VNbSe$_{5}$ (C2, No. 5) | r2SCAN meta-GGA | formation energy per atom -0.57 eV atom⁻¹
Al$_{8}$Ni$_{3}$Co (Pm-3m, No. 221) | GGA-PBEsol | formation energy per atom -0.40 eV atom⁻¹
FeInB$_{2}$O$_{6}$ (R-3, No. 148), +2% uniaxial deformation along [11-20] | r2SCAN meta-GGA (remark: not the ground state) | maximum spin magnetic moment on a single atom 4.130 Bohr magnetons | strain energy per atom 3.216 meV atom⁻¹ | uniaxial tensile stress (negative in compression) 5.304 GPa
CdCaF$_{4}$ (I4$_{1}$/amd, No. 141), fixed CaZnF$_{4}$ cell | DSH | calculated energy band gap 9.95 eV
BaPdO3 (P63mc) | SCAN+rVV10 | atomic volume 14.8 Å³ per atom
rhombohedral BaSrSe₂O₆ (R-3) | r2SCAN meta-GGA (remark: without LO-TO splitting) | highest-frequency Γ mode without LO–TO splitting 794 cm-1
β-cristobalite SiO$_{2}$ (I-42d, No. 122), +1% uniaxial deformation along [110] | GGA-PBEsol | strain energy per atom 0.084 meV atom⁻¹ | uniaxial tensile stress (negative in compression) 0.468 GPa
ZnSrSi (P6$_{3}$/mmc, No. 194), fixed BaZnSi cell | r2SCAN meta-GGA | density of electronic states g(E) within roughly 0.2 eV on either side of the Fermi level 0.265 states/eV per atom
PtIn6 (P4/mmm) | HSE06 hybrid DFT | calculated energy band gap 0.00 eV
Ta2CSn (R-3m) | GGA-PBEsol | ρλ along the c-axis 8.388 10⁻¹⁶ Ω m²
Hf$_{2}$KN$_{3}$ (P-3m1, No. 164) | PET-OMAD-S (machine-learned potential) | formation energy per atom -1.54 eV atom⁻¹
Ga$_{2}$Zn$_{2}$ScSr (P-3m1, No. 164) | HISS | atomic volume 21.1 Å³ per atom
HgCd$_{5}$Te$_{6}$ (P31m, No. 157) | Stillinger-Weber (force field) | polycrystalline shear wave velocity 1.744 km s⁻¹ | Θ$_{D}$ (elastic) 179.3 K
Ru$_{2}$MoNb$_{3}$ (Cmmm, No. 65) | PET-MAD-S 1.6 (machine-learned potential) | G$_{H}$ 91.01 GPa | isotropic Young's modulus in the Voigt–Reuss–Hill (VRH) scheme 235.4 GPa | VRH Poisson's ratio 0.293 | speed of sound (longitudinal, polycrystalline) 5.615 km s⁻¹ | polycrystalline shear wave velocity 3.036 km s⁻¹ | Θ$_{D}$ (elastic) 398.9 K
AlGa$_{3}$PAs$_{3}$ (P3m1, No. 156), biaxially strained by +2% in the (0001) plane | r²SCAN+D4 | calculated direct band gap 1.021 eV
BeZnHgTe3 (Cc) | HSE06 hybrid DFT | formation energy per atom -0.45 eV atom⁻¹
VMoTi$_{2}$N$_{4}$ (P3m1, No. 156) | DFT-LDA (remark: doubtful: it includes the strain energy of another functional's geometry) | formation energy per atom -1.50 eV atom⁻¹
TiZr$_{2}$Se$_{4}$S$_{2}$ (C2/m, No. 12) | HISS | calculated energy band gap 1.15 eV
Ga3AlN4 (P-43m), +1.6% biaxial strain in the (001) plane | GGA-PBEsol | lowest optical phonon frequency at Γ (imaginary shown as negative) 188.3 cm-1 | κ$_{l}$,avg (300 K) 106.8 W/(m·K) | phonon thermal conductivity perpendicular to the c-axis at 300 K 108.0 W/(m·K) | κ$_{L}$,c(300 K) 104.5 W/(m·K) | direction-averaged lattice contribution to the thermal conductivity at 300 K with every element isotopically pure 116.5 W/(m·K)
SrZn2In (F-43m) | GGA-PBEsol (remark: doubtful) | average Fermi velocity 9.929 10⁵ m/s
Li$_{6}$NCl$_{3}$ (P-3m1, No. 164) | GGA-PBEsol | lowest optical phonon frequency at Γ (imaginary shown as negative) 86.27 cm-1 | mean electronic dielectric constant ε$_{∞}$ 3.562 | κ$_{l}$,avg (300 K) 2.169 W/(m·K) | phonon thermal conductivity perpendicular to the c-axis at 300 K 2.427 W/(m·K) | κ$_{L}$,c(300 K) 1.652 W/(m·K) | direction-averaged lattice contribution to the thermal conductivity at 300 K with every element isotopically pure 2.189 W/(m·K)
Pt$_{3}$Ba (R-3m, No. 166) | SOGGA11 | atomic volume 25.2 Å³ per atom
CsIrTe2 (R-3m) | HSE06 hybrid DFT | calculated direct band gap 1.603 eV
NbTl$_{2}$FrS$_{4}$ (I-42m, No. 121), -1.6% uniaxial deformation along [110] | r²SCAN+D3(BJ)-ATM | mean electronic dielectric constant ε$_{∞}$ 5.045 | orientationally averaged refractive index in the long-wavelength limit 2.246